First-principles data

cubic CsK₃Na₄Se₄ (cesium potassium sodium selenide) (P4̄3m) | PET-OMAD-S (machine-learned potential) | formation energy from the elements: -0.99 eV/atom
CsCl-type CsAu (Pm-3m), (110) surface, 12.4 Å film | HSE06@PBE | valence band maximum below the vacuum level: 3.89 eV [measured: CsAu (Pm-3m): ionisation energy 4 eV (photoemission threshold)]
trigonal Sn₂Ge₅Si₅ (P3m1) | HSE | calculated occupied-unoccupied gap: 0.023 eV
cubic CdO (cadmium oxide) (Fm3̄m), (001)-oriented surface, 9.4 Å thick | AM05 (remark: doubtful: it includes the strain energy of another functional's geometry) | surface formation energy: 0.70 J/m^2 [measured: CdO (Fm-3m): mean surface energy 0.5 J/m² (rough surface enthalpy from heat of dissolution of powder, heat of solution calorimetry)]